## PtTe2 [P-3m1]
SevenNet-0 (machine-learned potential) results
enthalpy of formation: -0.44 eV per atom
measured: formation enthalpy -14 kcal/mol (298 K)